DFT results

According to r2SCAN meta-GGA, K3U2O7 (I4/mmm) has a swelling on filling with Li of 11.3 %, a mean voltage on filling with Li of 1.16 V, a mean binding energy of Li in the voids of 1.16 eV, a Li atoms taken up per formula unit of 1 and an energy above rivals once filled with Li of 45 meV per atom.
At the r²SCAN+U level, ferberite (FeWO4) (P2/c) shows a swelling on filling with Li of 20.6 %, a mean voltage on filling with Li of 1.51 V, an energy above rivals once filled with Li of 102 meV per atom, a Li atoms taken up per formula unit of 1 and a mean binding energy of Li in the voids of 1.51 eV.
According to r²SCAN+U, SrNiTeO6 (P312) has a swelling on filling with Li of 7.7 %, a mean voltage on filling with Li of 3.56 V, an energy above rivals once filled with Li of 25 meV per atom, a Li atoms taken up per formula unit of 1 and a mean binding energy of Li in the voids of 3.56 eV.